Calculated properties

crystal; functional; remark; standard deviation over sites beside voids of the lowest single-hop barrier (charge 0, N2 moves to another place) [eV]
interstitial molecular N2 in amorphous indium zinc oxide (In:Zn = 1:2); r2SCAN; "a learned potential made the glass; not checked against measurements; a lower hop is often missed; one hop doesn't show how mobile it is"; 0.69